Formula  Case  Functional  Remark  Result
bilayer InSe (parallel orientation) at sliding coordinate 0.5 (0 = AbbA BccB, 1 = AbbA CaaC)  biaxial strain of +1%, stacking sequence read from the bottom up, capital letters denote anions  rev-vdW-DF2  not checked against measurements; sensitive to the choice of valence shells  ΔE<sub>stack</sub> w.r.t. AbbA BccB 21.18 meV per unit cell; interlayer distance between facing atomic planes 3.135 Å
parallel bilayer of GaSe-type AlTe on InSe in AbbA AbbA stacking  anion positions in capital letters, lowest plane first, strained to remove the lattice mismatch  DFT (LDA)  not checked against measurements  ΔE<sub>stack</sub> w.r.t. AbbA BccB 78.86 meV per unit cell; interlayer distance between facing atomic planes 3.917 Å; electrostatic potential offset between vacuum plateaus (top minus bottom) 108.0 mV